Simulation summary

gas-phase reaction As(OEt)3 → AsH(OEt)2 + MeCHO by r²SCAN-D4//PBE0-D3(BJ) (remark: not checked against measurements) => single-step barrier height in enthalpy at 298 K 183.9 kJ mol⁻¹
interstitially incorporated Zr in amorphous Ta2N, geometry-optimized from the largest cavities, site average by PBEsol on r²SCAN geometries (remark: the same calculation in r2SCAN missed its lab check; a learned potential made the glass; other atoms move most in some hops; the glass settled further at some sites; single hops understate the barrier to diffusion) => lowest barrier for a single hop 2.55 eV, solution energy at the easiest hop's saddle against bulk Zr 1.70 eV
H interstitial defect in amorphous InGaZnO4, cooling rate = 3 K/ps, q = -1, O–H group with O–In = 2.17, 2.18, 2.37 Å and H···O = 1.76 Å to the next O by r²SCAN (remark: a learned potential made the glass; this method's wavenumbers just missed their lab check) => harmonic O-H stretching frequency 3193 cm-1, length of the O–H bond 0.990 angstrom, net atomic charge of H from Bader analysis 0.60 e
non-crystalline Al2O3 with 7.2 surface OH groups per square nanometer, reaction O-H* + WF6 → O-WF5* + HF, 1.11 nm² supercell, gas pressure 10 Pa by transition-state theory on ωB97M-V//r²SCAN+rVV10 (remark: r2SCAN+rVV10 missed its lab check on sticking probabilities; a higher saddle may lie on the way; includes a surface proton's move; one patch of a glass that a learned potential made; other bonds change too; the slab has a lower form) => log10 of the net turnover frequency in s⁻¹ at 150 °C, neglecting competing reactions -1.8, log10 of the net turnover frequency in s⁻¹ at 250 °C, neglecting competing reactions 1.3, log10 of the net turnover frequency in s⁻¹ at 350 °C, neglecting competing reactions 3.2, log10 of the net turnover frequency in s⁻¹ at 450 °C, neglecting competing reactions 3.3
Ta_Nb defect 0.7 Å beneath the Si-terminated (10-12) surface of NbSi2 by rev-vdW-DF2 => height of the tantalum atom over the uppermost atoms of the pristine surface -0.76 angstrom, Ta displacement from the ideal lattice site 0.02 angstrom, nearest-neighbor Ta–Si distance 2.55 angstrom, QTAIM charge of Ta 0.79 e, largest atomic displacement in the host lattice 0.04 angstrom
layer-doped antipolar Pbca HfO2 (12.5% Ce on a cation basis, filling in turn neighboring cation planes whose normal is the polar phase's b axis), fully relaxed Hf28Ce4O64 supercell by HSE06 on r²SCAN+rVV10 geometries (remark: not checked against measurements) => highest occupied level relative to that of the polar Pca2_1 phase, aligned at the anions -0.11 eV, E_CBM − E_CBM(polar Pca21 phase), aligned at the anions 0.00 eV
Pca2_1 Hf0.5Zr0.5O2:(La,Ga) with 6.25% La and 6.25% Ga on the cation sublattice and 3.12% charge-compensating V_O on the O sublattice, stress-free boundary conditions, one quasirandom Hf14Zr14La2Ga2O62 simulation cell, whole-cell polarization switching that swaps polar and spacer layers by r²SCAN+rVV10 (remark: this method missed its lab check; real films switch at far lower fields) => intrinsic coercive field from max. dE/dP along the path, forward switching 9.3 MV/cm, backward intrinsic coercive field (maximum-slope estimate from the switching path) 6.6 MV/cm
all-amorphous Al2O3-on-In3GaZn2O8 stack, Ga atom (bonded to 4 O at 1.81 to 1.90 Å; 2.5 Å from the defect's centre; 3.3 Å into the amorphous In3GaZn2O8 from the interface) at an O vacancy (charge +2; 2.8 Å into the amorphous In3GaZn2O8 from the interface) in a stack by HSE06 ΔSCF (remark: atoms' shifts narrowly missed their lab check; one small model of the interface; includes a wider rearrangement of the stack; atoms move off their sites) => Ga 2p binding energy shift with respect to the same atom without the defect -0.09 eV